compound; symmetry; system; theory; remark; result
gas-phase reaction GeMe3 → GeMe2 + Me; -; -; PBE0-D3(BJ); a structure keeps a stray imaginary mode; "bond dissociation energy at 298 K (as an enthalpy) 212.0 kJ mol⁻¹; entropy change of the reaction at 298 K and 1 bar 152 J/(mol K)"
IrAl (CsCl prototype), Σ3 (111)[1-10] symmetric tilt grain boundary, Cl on Ir site; -; one impurity atom per 0.62 nm²; RPBE; "not checked against measurements; the fracture surfaces are metastable"; Rice-Wang change in work of separation per solute atom, solute at its most stable site on either fracture surface (negative if embrittling) -3.94 eV
the reaction HF* → F* + H* on Si-terminated tetragonal MoSi2(112); -; -; rev-vdW-DF2; "this method missed its lab check; the surface itself rearranges"; "activation energy from the adsorbed reactant 0.35 eV; saddle-point energy with respect to the gaseous reactant 0.08 eV"
2H-tungsten diselenide; -; platinum at an interstitial site (Pt_i), best-case growth conditions for incorporation, μ_Pt = -0.19 eV with the elemental standard state as zero; r2SCAN+rVV10 with HSE06 band edges; "a lower state may be missing; not checked against measurements"; "defect formation energy at the valence band maximum (q = 0) 2.45 eV; formation energy ΔEf with the Fermi level at the center of the bandgap 2.45 eV"
the gas-phase dissociative ionization e⁻ + GaCl(OH)2 → Ga(OH)2 + Cl⁺ + 2 e⁻; -; -; ωB97M-V//ωB97X-D3(BJ); not checked against measurements; thermodynamic threshold energy at 0 K 17.25 eV
homogeneous gas-phase protolytic reaction between CoCl2 and HI producing CoClI and HCl; -; -; collision-limit rate theory on r2SCAN-D4//ωB97X-D3(BJ); "the same calculation in ωB97M-V missed its lab check on rates; no saddle was found, and the real rate may be far lower"; "log10 of an upper limit on the rate constant (cm³ molecule⁻¹ s⁻¹) at 100 °C in the high-pressure limit -9.6; log10 of an upper limit on the rate constant (cm³ molecule⁻¹ s⁻¹) at 200 °C in the high-pressure limit -9.5; log10 of an upper limit on the rate constant (cm³ molecule⁻¹ s⁻¹) at 300 °C in the high-pressure limit -9.5; log10 of an upper limit on the rate constant (cm³ molecule⁻¹ s⁻¹) at 400 °C in the high-pressure limit -9.4"
CsCl-type RuSi; Pm-3m; -; RPBE; -; (V − V_rev-vdW-DF2)/V_rev-vdW-DF2 for the relaxed structures 1.9 %
Cu(111) (clean) vs. a-SiO2 (4.1 OH nm⁻²); -; "initial uptake of methoxo(methyl)bis(methylcyclopentadienyl)hafnium after the inhibitor (dimethylamino)trimethylsilane (100 Pa; a layer with a one-molecule gap in each cell wherever it stays), precursor gas at 10 Pa"; transition-state theory on rev-vdW-DF2//r2SCAN+rVV10 (no better than guessing on published processes); "this method missed its lab check on sticking probabilities; first steps on ideal surfaces, not a film's selectivity; one patch of a glass that a learned potential made; the limits are for a further step that takes 1 s or no time; the reference surface relaxed to a lower form; the slab has a lower form; this approach missed its lab check on selectivity; uptake on Cu(111) may be too high; uptake on SiO2 may be too high"; "lower bound on log10(r_uptake on Cu(111) / r_uptake on SiO2) at 150 °C -2.2; lower bound on log10(r_uptake on Cu(111) / r_uptake on SiO2) at 250 °C -2.2; upper limit of the log10 uptake-rate ratio Cu(111)/SiO2 at 150 °C 6.1; upper limit of the log10 uptake-rate ratio Cu(111)/SiO2 at 250 °C 4.5"
gas-phase dissociative electron attachment e⁻ + InH3(NMe3) → InH3⁻ + NMe3; -; -; CCSD(T)//ωB97X-D3(BJ); not checked against measurements; thermodynamic threshold energy at 0 K 0.44 eV
Pd (palladium); Fm-3m; O_i migration, O2 atmosphere at 1 bar, treated as a dilute solid solution with no compound precipitation; r2SCAN+rVV10 + harmonic transition-state theory on rescaled r2SCAN geometries and vibrations; "the same calculation in r2SCAN missed its lab check on diffusivities; run without spin, though r2SCAN would give the crystal moments"; "common logarithm of the permeability coefficient in atoms per metre per second at 100 °C 0.6; common logarithm of the permeability coefficient in atoms per metre per second at 400 °C 8.4; common logarithm of the permeability coefficient in atoms per metre per second at 800 °C 12.0"
non-crystalline HfO2 with 6.7 surface OH groups per square nanometer; -; "reaction Hf(NMe2)4 → HfC8H24N4(H)* (in which the surface's O-H bond parts, with what it took from the surface in brackets; Hf(NMe2)4 = tetrakis(dimethylamido)hafnium) at a full inhibitor layer of bis(dimethylamino)dimethylsilane (bound by SiMe2(NMe2)2 + H* → SiC4H12N* + C2H7N; 1.7 per nm²), less one molecule per cell,, supercell area 1.19 nm², p_gas = 10 Pa"; transition-state theory on ωB97M-V//r2SCAN+rVV10; "not checked against measurements; one patch of a glass that a learned potential made; other bonds change too; the product can fall back, so it assumes a further step that takes 1 s; with estimated vibrations"; "log10 of the net rate per site in s⁻¹ at 150 °C, ignoring competing reactions 4.1; log10 of the net rate per site in s⁻¹ at 250 °C, ignoring competing reactions 4.1; log10 of the net rate per site in s⁻¹ at 350 °C, ignoring competing reactions 4.0"
wet-chemical scission of the organosilicate low-k model compound Si(CH3)(OH)2–OSiH3 at its Si–O bond by OH⁻ plus N(CH3)4⁺ in aqueous medium; -; 3 additional explicit water molecules, 1 M preassociated etchant, associative pathway; ωB97M-V/SMD//B3LYP-D4; "this method missed its lab check; the change with temperature is unreliable"; "effective activation Gibbs energy at 80 °C (maximum rise above the lowest preceding minimum, reactants included) 63.1 kJ mol⁻¹; base-10 logarithm of the per-bond Eyring rate in s⁻¹ at 80 °C and a pre-associated etchant concentration of 1 mol L⁻¹ 3.5"